Computed values

Sr₅PoSe₄ [No. 87] was studied in r2SCAN+rVV10, where its closest Sr–Se contact distance equals 3.07 Å and its closest Sr–Po contact distance equals 3.19 Å.

Within HSE06, C4H6N4O [P21/c] is found to have a calculated bandgap energy of 4.6 eV.